We ran TPSS on CuBiOTe (P4/nmm) and found that its electronic density of states near the Fermi level (within about 0.4 eV) is 0.113 states/eV per atom.

We ran r2SCAN on rock-salt tantalum(IV) carbide and found that its electronic density of states near the Fermi level (within about 0.4 eV) is 0.298 states/eV per atom.

When Fe substituting for Cu (next to 2 Al and 10 Cu) in Cu5Al3 (C2/m) (1 in 15) is calculated with RPBE, the electronic density of states near the Fermi level (within about 0.4 eV) is 0.363 states/eV per atom, the spin polarization near EF is -17.27 %, the total spin moment ms of the cell is 2.453 μB and the largest atomic spin magnetic moment is 2.326 μB.

When Hf2Ga (I4/mcm) is calculated with r2SCAN, the electronic density of states near the Fermi level (within about 0.4 eV) is 0.832 states/eV per atom.

When O at the N position (ON) in Zr3N2 (R-3c) (substitution level 1/12) is calculated with PBE, the electronic density of states near the Fermi level (within about 0.4 eV) is 0.451 states/eV per atom.

We ran r2SCAN on Mn3Co2IrGe6 (Cmmm) and found that its electronic density of states near the Fermi level (within about 0.4 eV) is 0.472 states/eV per atom, its spin polarization near EF is -15.32 % and its largest atomic spin magnetic moment is 2.432 μB.

When a neutral Au-on-Cu antisite defect (AuCu) (11-fold site) in Au3Cu3Sn2 (Amm2) (cell size N_atoms = 32) is calculated with PBEsol, the electronic density of states near the Fermi level (within about 0.4 eV) is 0.280 states/eV per atom.

We ran r2SCAN+SOC on a neutral W vacancy (VW) in ordered WNbAs0.5P1.5 (Fmm2) (cell size N_atoms = 24) and found that its electronic density of states near the Fermi level (within about 0.4 eV) is 0.304 states/eV per atom.

When ordered Ta0.75Nb0.25SiC2 (P3m1) is calculated with r2SCAN, the electronic density of states near the Fermi level (within about 0.4 eV) is 0.219 states/eV per atom.

When a neutral Ga interstitial in GaNb4Se8 (F-43m) (26-atom cell) is calculated with PBE, the electronic density of states near the Fermi level (within about 0.4 eV) is 0.412 states/eV per atom.

When Al at the In position (AlIn) (next to 4 In and 8 Pd) in Pd5In3 (Pbam) (16.7% Al doping) is calculated with LDA, the electronic density of states near the Fermi level (within about 0.4 eV) is 0.345 states/eV per atom.

We ran rSCAN on Ga at the In position (GaIn) in ordered Al0.5In0.5 (R-3m) (substitution level 1/16) (remark: doubtful: the k-mesh, or the interpolation on it, may be too coarse) and found that its electronic density of states near the Fermi level (within about 0.4 eV) is 0.302 states/eV per atom.

When TiMoSe2Te2 (P3m1) is calculated with r2SCAN+rVV10, the electronic density of states near the Fermi level (within about 0.4 eV) is 0.305 states/eV per atom.

When In5AlN4AsP (Cm) is calculated with LDA, the electronic density of states near the Fermi level (within about 0.4 eV) is 0.070 states/eV per atom and the mixing energy relative to In5AlN4P2 and In5AlN4As2 in the Cm structure is -0.796 meV/atom.

When titanium(III) nitride is calculated with PBE, the electronic density of states near the Fermi level (within about 0.4 eV) is 0.414 states/eV per atom.

We ran PBE on a neutral Co vacancy (Vac_{Co}) in A15 V3Co (cell size N_atoms = 32) and found that its electronic density of states near the Fermi level (within about 0.4 eV) is 1.087 states/eV per atom.

When Ni at the Pt position (NiPt) (next to 8 Co, 2 Pd and 2 Pt) in Co4Pt3Pd (Cmmm) (16.7% Ni doping) is calculated with TPSS, the electronic density of states near the Fermi level (within about 0.4 eV) is 1.066 states/eV per atom, the spin polarization near EF is -63.87 %, the total spin moment ms of the cell is 18.07 μB and the largest atomic spin magnetic moment is 1.855 μB.

We ran LDA on ordered Ta0.75Nb0.25C (P4/mmm) and found that its electronic density of states near the Fermi level (within about 0.4 eV) is 0.333 states/eV per atom.

When W3Re (Pm-3n) is calculated with PBEsol, the electronic density of states near the Fermi level (within about 0.4 eV) is 0.688 states/eV per atom.

We ran PBE on Ba5SrGaBiO2 (Pmm2) and found that its electronic density of states near the Fermi level (within about 0.4 eV) is 0.422 states/eV per atom.

We ran PBE on Ta4Nb2CN2 (P1) and found that its electronic density of states near the Fermi level (within about 0.4 eV) is 0.322 states/eV per atom.

We ran vdW-DF-C09 on Ag at the Li position (AgLi) (site 1 of 2) in Li6CuAl (P-6m2) (5.56% Ag doping) and found that its electronic density of states near the Fermi level (within about 0.4 eV) is 0.365 states/eV per atom.

When C substituting for P in K4PCl (R-3m) (1 in 4) is calculated with r2SCAN (remark: doubtful), the electronic density of states near the Fermi level (within about 0.4 eV) is 0.290 states/eV per atom.

We ran PBEsol on Ba2ZrTaO6 (Fm-3m) and found that its electronic density of states near the Fermi level (within about 0.4 eV) is 0.190 states/eV per atom, its Voigt–Reuss–Hill shear modulus is 92.96 GPa, its Hill Young's modulus EH is 237.4 GPa, its maximum phonon frequency at Γ (simulation cell) is 765.0 cm⁻¹, its VRH Poisson's ratio is 0.277 and its vL (polycrystal) is 6.296 km s⁻¹.

When neutral interstitial La (La_{i}) in La5Bi3 (P63/mcm) (cell size N_atoms = 32) is calculated with r2SCAN+D4, the electronic density of states near the Fermi level (within about 0.4 eV) is 0.937 states/eV per atom.

We ran optB88-vdW on Pt substituting for Ni (next to 4 Ni) in Ni23B6 (Fm-3m) (1 in 23) (remark: doubtful) and found that its electronic density of states near the Fermi level (within about 0.4 eV) is 1.040 states/eV per atom, its spin polarization near EF is -11.52 % and its total spin moment ms of the cell is 1.768 μB.

When tungsten mononitride (P63/mmc) is calculated with PBEsol, the electronic density of states near the Fermi level (within about 0.4 eV) is 0.348 states/eV per atom.

When HfTa2C3 (P-3m1) is calculated with r2SCAN, the electronic density of states near the Fermi level (within about 0.4 eV) is 0.266 states/eV per atom.

We ran r2SCAN+rVV10 on IrPtRh4Co6 (P1) and found that its electronic density of states near the Fermi level (within about 0.4 eV) is 0.887 states/eV per atom, its spin polarization near EF is -38.21 % and its largest atomic spin magnetic moment is 2.196 μB.

When a neutral C-on-W antisite in WSiC2 (R3m) (28-atom cell) is calculated with LDA, the electronic density of states near the Fermi level (within about 0.4 eV) is 0.381 states/eV per atom.

When Sb substituting for Sn in AuSn4 (C2/c) (1 in 24) is calculated with PBEsol, the electronic density of states near the Fermi level (within about 0.4 eV) is 0.417 states/eV per atom.

When Ga substituting for Sn (site 3 of 3) in Fe2SnGe (P-6m2) (16.7% Ga) is calculated with PBEsol, the electronic density of states near the Fermi level (within about 0.4 eV) is 0.764 states/eV per atom, the spin polarization near EF is -44.96 %, the total spin moment ms of the cell is 18 μB and the largest atomic spin magnetic moment is 1.578 μB.